Computed values

When CaAl2Se4 (Cccm) is calculated with r²SCAN+rVV10, the electron density of states mass is 1.1 m_e, the effective density of conduction states at 300 K is 2.8e+19 per cm³, the distance to the next conduction band is 0.05 eV, the hole mass is 0.72 m_e, the hole density of states mass is 1.6 m_e and the effective density of valence states at 300 K is 5e+19 per cm³.

When VRhPt2 (P4/mmm) is calculated with DFT (r2SCAN), the unscreened plasma energy of free electrons is 5.28 eV, the least unscreened plasma energy over polarisations is 5.00 eV, the sunlight absorbed by an opaque piece is 33 %, the daylight through a 10 nm film is 9 %, the width of hyperbolic range is 0.00 eV and the mean interband ε2 from 800 to 2500 nm is 48.

When CeAuIn (P-62m) is calculated with DFT (r2SCAN), the site moments (Ce) is 1.04 μB.

We ran r²SCAN+U on Na2CuMnF8 (C2/m) and found that its volume is 12.7 Å³ per atom.

When Nb4V2Si5 (Ibam) is calculated with DFT (r2SCAN), the interband ε2 (3 eV) is 16 and the interband ε2 (5 eV) is 10.

We ran r²SCAN+rVV10 on C16H13BrN4O4S (P-1) and found that its electrons per atom (filled shells, N 2p) is 3.0, its band centre from the valence band top (filled shells, N 2p) is -5.02 eV, its electrons per atom (filled shells, S 3p) is 1.5, its band centre from the valence band top (filled shells, S 3p) is -7.47 eV, its electrons per atom (filled shells, Br 4p) is 5.0 and its band centre from the valence band top (filled shells, Br 4p) is -2.56 eV.

We ran r²SCAN+rVV10 shifted to the HSE06 gap on Sr3GeSe4 (Pmn21) and found that its calculated onset above band gap is 0.00 eV, its onset of direct absorption at 10 per μm is 3.14 eV, its direct absorption at 589 nm is 0.00 per μm and its efficiency of an ideal solar cell 0.5 μm thick by direct absorption is 12.1 %.

When Co3ZnGa2 (P4/mmm) is calculated with DFT (r2SCAN), the log moment slope with log volume is 3.82 and the hydrostatic bulk modulus is 152 GPa.